First-principles data

Ag2SnTeO6 (C2/m) by r²SCAN → hull distance 71 meV atom⁻¹, cohesion energy 3.80 eV/atom, mass density 7.72 g/cm^3, formation energy with SOC -0.954 eV/atom
La₃Ir₂Zn₉ (Immm) by r²SCAN → real part of the dielectric constant at a wavelength of 633 nm -4.3, dielectric loss factor ε″ at 633 nm wavelength 16
BaAg₂In₃ (C2/m) by r²SCAN → orbital-resolved DOS at E_F for Ba 5d (eV⁻¹ per Ba atom) 0.48, orbital-resolved DOS at E_F for Ag 4d (eV⁻¹ per Ag atom) 0.051, orbital-resolved DOS at E_F for In 5s (eV⁻¹ per In atom) 0.060, orbital-resolved DOS at E_F for In 5p (eV⁻¹ per In atom) 0.42
Ba₃InSe₄Br (I4/mcm) by r2SCAN+rVV10 → average volume per atom 31.2 Å³/atom
YbNiO₃ perovskite (P2₁/c) by r2SCAN+U → mean atoms-in-molecules (AIM) charge on Yb 2.18 e, mean atoms-in-molecules (AIM) charge on Ni 1.43 e, mean atoms-in-molecules (AIM) charge on O -1.20 e
MgCo₄(P₂O₇)₄ (P1) by r2SCAN+U → enthalpy of formation -2.03 eV/atom
Cs₂MnSe₂ (Ibam) by r2SCAN+rVV10 → net magnetization 0.00 Bohr magnetons per atom
PdIn₂ (Fddd) by r²SCAN → mean atoms-in-molecules (AIM) charge on Pd -0.73 e, mean atoms-in-molecules (AIM) charge on In 0.36 e
ordered Cs₀.₅Rb₀.₅TlCl₄ (I-4) by r2SCAN+rVV10 → density of states effective mass for electrons 0.84 m₀, N_C (300 K) 1.9e+19 cm^-3, CB1–CB2 separation 0.54 eV, effective mass of holes 13 m₀, density-of-states mass m_d* for holes 18 m₀, effective density of states in the valence band at 300 K 1.9e+21 cm^-3
AgZn₄Ga₃ (C2/m) by r²SCAN → reflectance at 450 nm 80 %, reflectance at 550 nm 79 %, reflectance at 633 nm 81 %, reflectance at 650 nm 81 %
La₂Rh₃SnGe₄ (P-4m2), 119Sn Mössbauer spectrum by r²SCAN → Sn Mössbauer isomer shift with respect to CaSnO₃ or SnO₂ 1.72 mm/s, Sn quadrupole splitting 0.91 mm/s, principal EFG component V_zz at the Sn site -11.0 ×10²¹ V/m², Sn-site field-gradient asymmetry parameter 0.00
TlPuWO₆ (Imma) by r2SCAN+U → average volume per atom 17.0 Å³/atom
RbCoIrCl₆ (C2) by HSE06 → magnitude of the largest Co magnetic moment within atomic spheres 2.69 μ_B
ordered HfNi₂Ga₀.₅Al₀.₅ (P-3m1) by r²SCAN → maximum ρλ over the transport axes 17.5 ×10⁻¹⁶ Ω m²
Ag₃RhF₇ (Cm) by r²SCAN → shortest Rh–F bond length 1.94 angstrom, shortest Ag–F bond length 2.15 angstrom
Hf₂Mo₃Cr (R-3m) by r²SCAN → principal EFG component V_zz at the Hf site -3.52 ×10²¹ V/m², Hf-site field-gradient asymmetry parameter 0.00, abs(C_Q) for Hf 287 MHz, highest NQR transition frequency for Hf 61.5 MHz, principal EFG component V_zz at the Mo site -3.78 ×10²¹ V/m², Mo-site field-gradient asymmetry parameter 0.88